Crystal & Symmetry & Case & Functional & Remark & Result \\
\hline
gaseous MnO2 & - & name: manganese dioxide & binary-encounter-Bethe (BEB) theory on Hartree-Fock orbitals with an ωB97M-V threshold & not checked against measurements; its ionization threshold is unsure; Hartree-Fock's electronic state may differ from DFT's & k_iz (Maxwellian, T_e = 2 eV) 5.4e-17 m³/s; k_iz (Maxwellian, T_e = 3 eV) 5.5e-16 m³/s; k_iz (Maxwellian, T_e = 5 eV) 4.4e-15 m³/s; k_iz (Maxwellian, T_e = 10 eV) 2.8e-14 m³/s \\
clean Mo(110) surface & - & reaction Mo(CO)6 → Mo(CO)5* + CO* at a full inhibitor layer of acetylacetone (enol) (bound by Hacac → C5H7O2* + ½ H2; 3.3 per nm²), 1.54 nm² cell & r²SCAN+rVV10 & not checked against measurements & final-state energy with products adsorbed, relative to reactants at infinite separation 0.59 eV \\
GaN(0001)/Al0.25Ga0.75N heterostructure with Al0.25Ga0.75N pseudomorphic to GaN & - & interface 2, the N face, (000-1), of GaN against Al0.25Ga0.75N & HISS & the alloy is an ordered stand-in; the same calculation in HSE06 missed its lab check & valence band offset (VBM of GaN less that of Al0.25Ga0.75N) 0.24 eV \\
GaN & - & Cl_N center, with the pure elements as reservoirs & rev-vdW-DF2 with HSE06 band edges & not converged with the cell's size; not checked against measurements & E_form (E_F at midgap) 1.42 eV; defect charge state q (E_F at midgap) 2 e \\
wurtzite GaN with Sc on 33.3% of the cation sites & - & (0001) film at -2% biaxial strain, one quasi-random Ga32Sc16N48 cell & LDA & the same calculation in r2SCAN+rVV10 missed its lab check & ε∞ (E ⊥ c) 6.10; extraordinary component of the high-frequency dielectric tensor, E ∥ c 6.32 \\
Ru self-diffusion along the (11-21)[1-100] symmetric tilt grain boundary in hcp Ru & - & - & r²SCAN & this method missed its lab check & Ru vacancy migration energy along [1-100] 1.16 eV; Ru vacancy migration energy along [11-2-6] 1.26 eV; E_m^SIA along [1-100] for Ru 0.43 eV; E_m^SIA along [11-2-6] for Ru 0.43 eV \\
a-SiO2 (4.1 OH/nm²) & - & band of the O-H stretch of OH bonded to Si (2 modes per cell) at the reacting site before the step O-H* + SiMe3Cl → O-SiMe2Cl* + CH4, 1.5 nm² cell & r²SCAN+rVV10 & not checked against measurements; one small patch, and a learned potential made the glass & IR band intensity per simulation cell (electric field along the surface normal) 65 km/mol \\
ScSi & Cmcm & Si_i center & LAK + defect scattering theory & not checked against measurements & direction-averaged residual resistivity per atomic percent in the dilute limit 44.5 μΩ cm per at.% \\
Cl substituting for Al at the Σ11 (113)[1-10] symmetric tilt grain boundary in L12 Al3Sc & - & substituting for Al 1.3 Å from the boundary plane, one solute atom per 1.11 nm² & r²SCAN & not checked against measurements & bulk-to-segregation-site energy difference for the solute, substitutional in bulk Al3Sc as reference (negative = exothermic segregation) -0.66 eV \\
fourth transition state in the aqueous cleavage of the Si-N bond of Si(NHSiH3)F2-NHSiH3 (a cluster model of silicon nitride) by F⁻ & - & 3 further explicit waters, etchant at 1 mol/L, associative path; at this point: Si-N breaks & B3LYP-D4/C-PCM & - & length of the Si–N bond to the leaving group 2.563 Å; magnitude of the imaginary vibrational frequency 107 cm-1 \\
amorphous InGaZnO4 with 6.9 OH per nm² & - & N atom (bonded to 2 H and C, and to Ga of the surface; donating an H bond to O) of intact adsorbed aniline, coverage 0.86 per nm² & r²SCAN ΔSCF on r²SCAN+rVV10 geometries & its lab check passed, but had no case like this; one small patch, and a learned potential made the glass; the surface is metastable, as it has a lower form & BE(N 1s) relative to E_vac of the surface prior to adsorption (single-line experimental calibration) 405.05 eV \\
gas-phase reaction GeMe3(acac) → GeMe3 + acac & - & acac: acetylacetonato & ωB97M-V//PBE0-D3(BJ) & not checked against measurements & ΔH_diss(298 K) of the bond 326.1 kJ/mol; ΔG_rxn at 298 K and 1 bar 268 kJ/mol; ΔG_rxn at 500 K and 1 bar 227 kJ/mol; ΔG_rxn at 700 K and 1 bar 186 kJ/mol \\
F⁻ formation from gaseous CFBrI2 by electron-induced ion-pair dissociation, leaving CBrI2⁺ & - & - & r²SCAN-D4//ωB97X-D3(BJ) & not checked against measurements & thermodynamic threshold energy at 0 K 8.43 eV \\
HfO2 (amorphous) contacted on both sides by TiN(001) & - & added O atom (bonded to 1 Ti at 1.89 Å and 2 Hf at 2.00 to 2.05 Å; 1.7 Å into the amorphous HfO2 from the electrode's outer plane) at interstitial O (1.7 Å into the amorphous HfO2 from the electrode's outer plane) in a stack & PBEsol ΔSCF on r²SCAN geometries & atoms' shifts narrowly missed their lab check; one small model of the interface; the stack has a lower, rebuilt form; includes a wider rearrangement of the stack; atoms move off their sites; the oxide's binding energies are probably too high & O 1s core-electron binding energy (CEBE) from the Fermi level, with one-line calibration to experiment 530.53 eV \\
3C-SiC:P (F-43m, [P] = 1.5×10²¹ cm⁻³, 3.12% of Si sites) & - & periodic array of neutral dopants, at the undoped r2SCAN lattice, no spin-orbit coupling & TASK on r²SCAN geometries & not checked against measurements & E_F − E_C 0.672 eV \\
*CHC + *O → *C2 + *OH on Pt(111) & - & - & rev-vdW-DF2 & - & carbon-hydrogen distance in the activated complex (bond being broken) 1.33 Å; H-O bond length in the transition state (forming bond) 1.27 Å; magnitude of the imaginary vibrational wavenumber at the saddle point, slab kept rigid 1265 cm-1; q_Bader(ads) at the TS -0.87 e; zero-point energy correction to the forward activation energy -0.13 eV \\